DFT results

With PBEsol (partly with r²SCAN force constants) + T-matrix, we obtain for silicon substituting for hafnium (Si_Hf) in monoclinic HfO2 [P21/c] (in the q = -2 charge state) (remark: not checked against measurements; the defect's scattering is probably a little low; a charged defect's resonance can depend on the cell's size; the host's anharmonic force constants fit less well than usual) a lowest resonant phonon-scattering frequency (sharp or broad, from the scattering phase shifts) of 4.3 THz.
Calculations on the aqueous cleavage of the Si-O bond of Si(OSiH3)(CH3)2-OSiH3 (a cluster model of a low-k organosilicate) by H2PO4⁻ (3 further explicit waters, etchant at 1 mol/L, associative path) with r²SCAN-D4/SMD//B3LYP-D4 (remark: this method missed its lab check) yield a Gibbs energy barrier at 25 °C (largest rise from the reactants or any minimum reached first) of 79.8 kJ/mol and a log10 of the Eyring rate per bond in s⁻¹ (25 °C, 1 mol/L of etchant) of -1.2.
Calculations on Zn_i in amorphous W39Si23N38 (largest-void insertion with ionic relaxation, mean of the per-site values) with r²SCAN (remark: a learned potential made the glass) yield a Bader charge of Zn (at the easiest hop's saddle) of 0.55 e, a Bader volume of Zn (at the easiest hop's saddle) of 12.2 Å³, a magnetic moment of Zn (at the easiest hop's saddle) of 0 μB and a distance from Zn to its nearest atom (at the easiest hop's saddle) of 2.03 Å.
Calculations on a free-standing (110)-cut membrane of rutile-structured TiO2 (P42/mnm) comprising 6 cationic layers (p(2×1), clean surfaces, 1 Ce on Ti sites per 38 Å², dopants in the top cation layer) with r²SCAN+rVV10 (remark: not checked against measurements; the k-mesh can miss a band edge) yield an ionisation energy (face near the dopants) of 5.86 eV, an ionisation energy (far face) of 7.63 eV, an electron affinity (face near the dopants) of 4.49 eV, an electron affinity (far face) of 6.26 eV and a calculated band gap (counting any surface states) of 1.37 eV.